insertion reaction SiH$_2$Cl$_2$ + SiF$_2$ → SiHCl$_2$SiHF$_2$ in the gas phase by CCSD(T)//ωB97X-D3(BJ) => enthalpy change of the reaction at 298 K -113.0 kJ mol⁻¹
the gas-phase reaction Zn(NHtBu)2 → Zn(NH2)(NHtBu) + Me2C=CH2 by r²SCAN-D4//PBE0-D3(BJ) (remark: not checked against measurements) => reaction enthalpy ΔH$_r$ at T = 298 K 63.1 kJ mol⁻¹
the gas-phase reaction HfI4 + SiCl(OSiH3)3 → HfClI3 + SiI(OSiH3)3, second reactant: a molecular model of a chloride; surface modeled: silica by r²SCAN-D4//ωB97X-D3(BJ) (remark: not checked against measurements) => enthalpy change of the reaction at 298 K 5.9 kJ mol⁻¹
gas-phase ligand exchange MoHCp(CO)3 + AlH3 → MoH2(CO)3 + AlH2Cp by r²SCAN-D4//ωB97X-D3(BJ) (remark: not checked against measurements; a species has a lower, rearranged form) => enthalpy change of the reaction at 298 K 228.5 kJ mol⁻¹
gas-phase reaction ZrF3 → ZrF2 + F by PBE0-D3(BJ) (remark: not checked against measurements; a ground state's spin is unsure) => reaction enthalpy Δ$_r$H at T = 298 K 657.8 kJ mol⁻¹, entropy change on reaction at a temperature of 298 K and a pressure of 1 bar 136 J/(mol K)
gas-phase reaction Pd(hfac)2 + H2O → Pd(OH)(hfac) + Hhfac, hfac: hexafluoroacetylacetonato by ωB97M(2)//PBE0-D3(BJ) (remark: not checked against measurements) => reaction enthalpy ΔH$_r$ at T = 298 K 195.3 kJ mol⁻¹
abstraction reaction SiF$_4$ + SiH$_3$ → SiF$_3$ + SiH$_3$F in the gas phase by r²SCAN-D4//ωB97X-D3(BJ) => enthalpy change of the reaction at 298 K 56.7 kJ mol⁻¹
gas-phase reaction Ta(CH3)3Cl2 → Ta(CH3)3Cl + Cl by r²SCAN+rVV10//PBE0-D3(BJ) (remark: not checked against measurements) => reaction enthalpy Δ$_r$H at T = 298 K 433.1 kJ mol⁻¹
the gas-phase reaction Hf(NEt2)4 + H2S → Hf(NEt2)3(SH) + HNEt2 by PBE0-D3(BJ) (remark: not checked against measurements) => reaction enthalpy ΔH$_r$ at T = 298 K -52.0 kJ mol⁻¹, reaction entropy at a temperature of 298 K and a pressure of 1 bar 37 J/(mol K)
vapor-phase reaction of SiCl(CH$_3$)$_3$ with SiH$_3$N(CH$_3$)$_2$ to form SiCl(CH$_3$)$_2$(N(CH$_3$)$_2$) and SiH$_3$CH$_3$ by PW6B95-D3(BJ)//ωB97X-D3(BJ) (remark: not checked against measurements) => enthalpy change of the reaction at 298 K -15.4 kJ mol⁻¹
gas-phase reaction MoO2Br2 + SiF(OSiH3)3 → MoO2BrF + SiBr(OSiH3)3, second reactant: a molecular model of a fluoride; surface modeled: silica by r²SCAN-D4//ωB97X-D3(BJ) (remark: not checked against measurements) => enthalpy change of the reaction at 298 K 63.3 kJ mol⁻¹
gas-phase reaction Co(acac)(CO)2 + H2 → CoH(CO)2 + Hacac, acac: acetylacetonato by ωB97M(2)//PBE0-D3(BJ) (remark: not checked against measurements; a ground state's spin is unsure) => reaction enthalpy ΔH$_r$ at T = 298 K 187.8 kJ mol⁻¹
gas-phase reaction Sc(NMe2)3 → ScH(NMe2)2 + MeN=CH2 by ωB97M(2)//PBE0-D3(BJ) (remark: not checked against measurements) => reaction enthalpy ΔH$_r$ at T = 298 K 194.3 kJ mol⁻¹
gas-phase reaction Rh2Cl2(CO)4 → Rh2Cl2(CO)3 + CO by r²SCAN+rVV10//PBE0-D3(BJ) (remark: not checked against measurements) => reaction enthalpy Δ$_r$H at T = 298 K 236.9 kJ mol⁻¹
the gas-phase reaction Al(tBu)3 + HF → Al(tBu)2F + isobutane by ωB97M-V//PBE0-D3(BJ) => reaction enthalpy ΔH$_r$ at T = 298 K -220.6 kJ mol⁻¹, reaction Gibbs energy, Δ$_r$G, at T = 298 K and p = 1 bar -235 kJ mol⁻¹, reaction Gibbs energy, Δ$_r$G, at T = 500 K and p = 1 bar -245 kJ mol⁻¹, reaction Gibbs energy, Δ$_r$G, at T = 700 K and p = 1 bar -253 kJ mol⁻¹
ligand-exchange pathway from TiBr$_4$ + AlH(CH$_3$)$_2$ to TiHBr$_3$ + Al(CH$_3$)$_2$Br in the gas phase by r²SCAN-D4//ωB97X-D3(BJ) (remark: not checked against measurements) => enthalpy change of the reaction at 298 K 14.1 kJ mol⁻¹